a free-standing (100) film of 6 cation layers cut from polar orthorhombic (Pca21) HfO2, polar axis c, with 1 HF taken up on each face per 25 Å² cell by r2SCAN+rVV10 (remark: not checked against measurements) -> cation interlayer distance d_1,2, counted from the surface and averaged over the two sides of the slab 2.620 Å, cation interlayer distance d_2,3, counted from the surface and averaged over the two sides of the slab 2.620 Å, cation interlayer distance d_3,4, counted from the surface and averaged over the two sides of the slab 2.618 Å
free-standing Hf0.5Zr0.5O2 slab (parent phase: monoclinic P21/c, orientation: (-101), cation layers: 8), alternating Hf/Zr planes, 1 extra O in peroxide form per face per 35 Å² cell by r2SCAN+rVV10 (remark: not checked against measurements) -> interlayer spacing between cation layers 1 and 2 (numbered from the surface with the higher vacuum level) 1.834 Å, interlayer spacing between cation layers 2 and 3 (numbered from the surface with the higher vacuum level) 2.026 Å, interlayer spacing between cation layers 3 and 4 (numbered from the surface with the higher vacuum level) 1.995 Å, interlayer spacing between cation layers 4 and 5 (numbered from the surface with the higher vacuum level) 1.966 Å, interlayer spacing between cation layers 5 and 6 (numbered from the surface with the higher vacuum level) 2.020 Å, interlayer spacing between cation layers 6 and 7 (numbered from the surface with the higher vacuum level) 1.995 Å
unsupported (100) nanosheet comprising 8 cationic layers of t-ZrO2 (P42/nmc), Miller indices refer to a 3.6 × 3.6 × 5.2 Å cell, 1 O per 37 Å² cell on each surface replaced by 2 F each by r2SCAN+rVV10 (remark: not checked against measurements; it may have no barrier to the lower form; only metastable) -> cation interlayer distance d_1,2, counted from the surface and averaged over the two sides of the slab 1.489 Å, cation interlayer distance d_2,3, counted from the surface and averaged over the two sides of the slab 2.018 Å, cation interlayer distance d_3,4, counted from the surface and averaged over the two sides of the slab 1.675 Å, cation interlayer distance d_4,5, counted from the surface and averaged over the two sides of the slab 1.916 Å